Mo (space group Im-3m)
functional: PBE
lattice constant a: 3.159 Å
calculated density: 10.11 g/cc
average nearest-neighbor distance: 2.736 Å
shortest Mo nearest-neighbour distance: 2.736 Å
maximum first-shell Mo–neighbour separation r_max: 2.736 Å
measured: a = 3.14 Å (bcc, 298 K), density = 10.22 g/cm³ (at STP)

SnSi2O6 (space group C222), at 10 GPa
functional: PBE
lattice constant a: 5.224 Å
cell parameter along the b axis: 7.800 Å
lattice parameter c: 6.150 Å
calculated density: 3.590 g/cc
average nearest-neighbor distance: 1.641 Å
shortest Sn nearest-neighbour distance: 1.935 Å

GeSi2N4 (space group Pm), (001) in-plane biaxial strain of +2%
functional: PBE
lattice constant a: 7.941 Å
cell parameter along the b axis: 3.044 Å
lattice parameter c: 7.770 Å
calculated density: 3.794 g/cc
average nearest-neighbor distance: 1.767 Å
shortest Si nearest-neighbour distance: 1.739 Å

Zr4Co7Ge6 (space group Im-3m)
functional: PBE
lattice constant a: 7.882 Å
calculated density: 8.228 g/cc
average nearest-neighbor distance: 2.521 Å
shortest Ge nearest-neighbour distance: 2.433 Å
maximum first-shell Ge–neighbour separation r_max: 2.856 Å

MnB2 (space group P6/mmm)
functional: PBEsol
lattice constant a: 2.988 Å
lattice parameter c: 2.884 Å
calculated density: 5.703 g/cc
average nearest-neighbor distance: 1.899 Å
shortest Mn nearest-neighbour distance: 2.248 Å
maximum first-shell Mn–neighbour separation r_max: 2.248 Å
measured: a = 3.009, c = 3.039 Å, density = 5.3 g/cm³ (hexagonal, 298 K)

In2GaAlO6 (space group R3)
functional: PBEsol
lattice constant a: 5.209 Å
lattice parameter c: 13.59 Å
calculated density: 6.588 g/cc
average nearest-neighbor distance: 1.958 Å

hexagonal NbB2
functional: PBEsol
lattice constant a: 3.094 Å
lattice parameter c: 3.289 Å
calculated density: 6.973 g/cc
average nearest-neighbor distance: 2.000 Å
measured: a = 3.089, c = 3.303 Å (ε, hexagonal), density = 6.97 g/cm³ (hexagonal)

TiSiO4 (space group Cmmm), +0.5% biaxial strain in the (010) plane
functional: PBE
lattice constant a: 6.326 Å
cell parameter along the b axis: 6.354 Å
lattice parameter c: 2.816 Å
calculated density: 4.106 g/cc
average nearest-neighbor distance: 1.847 Å
shortest Ti nearest-neighbour distance: 1.932 Å